Q: What does r2SCAN+rVV10 give for one W atom on a free-standing octahedral (1T) PtSe₂ monolayer missing one Se atom from its upper face (binding site reached from above the sheet)?
A: The Bader charge of W is 1.07 e, the Hirshfeld moment of W is 1.87 μB, the net spin moment is 2 μB and the shortest W-Pt distance is 2.46 Å.

Task: estimate the DFT (r2SCAN) result for an extra W atom in amorphous Ru37Ta37N26 (relaxed from the largest voids, mean over sites) (remark: a learned potential made the glass).
Answer: Bader charge of W (at rest) 1.00 e, Bader volume of W (at rest) 14.3 Å³, magnetic moment of W (at rest) 0.0 μB and distance from W to its nearest atom (at rest) 2.05 Å

Q: What does r2SCAN on r2SCAN+rVV10 geometries give for a surface W atom (bonded to 10 W, and to N, C and Si of the adsorbate; 0.1 Å above the adsorbate-free surface's top heavy atom) beside reacted SiH(NMe2)3 (split into C6H18N3Si (on W) and H (on W)) on clean W(110) (surface coverage 0.88 nm⁻²) (remark: other products may be lower)?
A: The Bader charge of W (ground state) is 0.34 e and the Bader charge of W (with the core hole, counting its charge) is -0.27 e.

Q: What does r2SCAN on r2SCAN+rVV10 geometries give for a W atom (in F5W; bonded to 5 F, and to Ni of the surface) of reacted WF6 (split into F5W (on Al and Ni) and F (on Al)) on bare NiAl(110) (coverage 1.08 per nm²) (remark: other products may be lower)?
A: The Bader charge of W (ground state) is 2.22 e, the Bader charge of W (with the core hole, counting its charge) is 1.83 e and the adsorbate's gain of Bader electrons with the core hole (which overstates the charge transfer) is 1.23.

Task: estimate the DFT (r2SCAN) result for a W atom (bonded to 1 O at 2.10 Å and 9 W at 2.57 to 3.15 Å; in the electrode's outer plane) in a stack of amorphous HfO₂ film with W(110) top and bottom electrodes and 6.2 × 10¹⁴ cm⁻² of extra oxygen (remark: one small model of the interface; the stack has a lower, rebuilt form).
Answer: Bader charge of W (ground state) 0.23 e

Q: What does r2SCAN+rVV10 give for an isolated W adatom on free-standing 1H-phase monolayer MoS₂ with one S vacancy in the top surface, strained biaxially by +4% (tensile) (binding site reached from above the sheet)?
A: The Bader charge of W is 0.71 e, the Hirshfeld moment of W is 0.00 μB, the net spin moment is 0 μB, the shortest W-S distance is 2.40 Å and the shortest W-Mo distance is 2.44 Å.

Task: estimate the r2SCAN on r2SCAN+rVV10 geometries result for a W atom (in F5W; bonded to 5 F, and to Co of the surface) of reacted WF6 (split into F5W (on Co and Si) and F (on Si)) on bare CoSi2(111), ending in a Si-Co-Si trilayer (coverage 0.91 per nm²) (remark: other products may be lower).
Answer: Bader charge of W (ground state) 2.31 e, Bader charge of W (with the core hole, counting its charge) 1.92 e and adsorbate's gain of Bader electrons with the core hole (which overstates the charge transfer) 1.24

Q: What does r2SCAN on r2SCAN+rVV10 geometries give for a W atom (in F3W; bonded to 3 F, and to 2 Ru of the surface) of the adsorbed product of the step WF4* → WF3* + F* (earlier: WF6 dissociates at its bond to F, then the fragment gives F to the face) on clean Ru(0001) (surface coverage 0.99 nm⁻²) (remark: the product may have lower forms)?
A: The Bader charge of W (ground state) is 1.84 e, the Bader charge of W (with the core hole, counting its charge) is 1.42 e and the adsorbate's gain of Bader electrons with the core hole (which overstates the charge transfer) is 1.31.

Q: What does r2SCAN on r2SCAN+rVV10 geometries give for a W atom (in F5W; bonded to 5 F, and to O of the surface) of reacted WF6 (split into F5W (on O) and F (on Si)) on amorphous SiO₂ with a surface OH density of 4.1 nm⁻² (surface coverage 0.69 nm⁻²) (remark: one small patch, and a learned potential made the glass; the surface is metastable, as it has a lower form; other products may be lower)?
A: The Bader charge of W (ground state) is 3.38 e.

Q: What does DFT (r2SCAN) give for a W atom (bonded to 9 W at 2.58 to 3.44 Å and 1 Zr at 3.10 Å; in the electrode's outer plane that the polarization points away from) in a stack of orthorhombic Hf0.5Zr0.5O2 between W(001) electrodes (remark: one small model of the interface)?
A: The Bader charge of W (ground state) is -0.36 e.

Task: estimate the r2SCAN+rVV10 result for lone tungsten adatom on suspended monolayer 1H-MoSe₂ with one oxygen dopant replacing an Se atom of the upper face (binding site reached from above the sheet).
Answer: Bader charge of W 0.94 e, Hirshfeld moment of W 2.21 μB, net spin moment 4 μB, shortest W-O distance 2.07 Å, shortest W-Se distance 2.37 Å and shortest W-Mo distance 2.55 Å

Task: estimate the r2SCAN+rVV10 result for W on free-standing 1L h-BN with an H-passivated single-ring hexavacancy, one H on each of its 6 edge atoms (at its adsorption site).
Answer: Bader charge of W 0.16 e, Hirshfeld moment of W 5.39 μB, net spin moment 6 μB and shortest W-B distance 2.58 Å

Q: What does DFT (r2SCAN) give for a nearest-neighbor Oᵢ–W_{Hf} pair in HfZrO₄ (hafnium zirconium oxide) [Pc, No. 7] (polar orthorhombic phase, Hf and Zr in alternate (001) planes, charge +2, on the O site with 2 Zr at 2.04 to 2.16 Å and 1 Hf at 2.13 Å, atom: W with 7 O at 1.86 to 2.14 Å, part of the defect)?
A: The Bader charge of W (ground state) is 3.04 e.

Task: estimate the DFT (r2SCAN) result for W on Ti's site in TiAlN2 [I41/amd] (an ordered alloy).
Answer: Bader charge of W 1.74 e, magnetic moment of W 0.0 μB, relaxation volume 1.3 Å³ and shortest W-N distance 2.11 Å

Task: estimate the DFT (r2SCAN) result for W diffusion by exchange with a vacancy in Ir [Fm3̄m, No. 225] (substituting for Ir, as a complex with a vacant Ir site).
Answer: Bader charge of W (in the lowest state) 1.36 e, magnetic moment of W (in the lowest state) 0.0 μB, relaxation volume (in the lowest state) -3.9 Å³ and shortest W-Ir distance (in the lowest state) 2.69 Å

Task: estimate the r2SCAN on r2SCAN+rVV10 geometries result for a W atom (bonded to 6 C) of intact adsorbed W(CO)6 on Mo(110), with half a layer of O in threefold hollows (2×1) (coverage 0.89 per nm²) (remark: at best metastable, as a reacted form is lower).
Answer: Bader charge of W (ground state) 1.58 e, Bader charge of W (with the core hole, counting its charge) 1.29 e and adsorbate's gain of Bader electrons with the core hole (which overstates the charge transfer) 0.73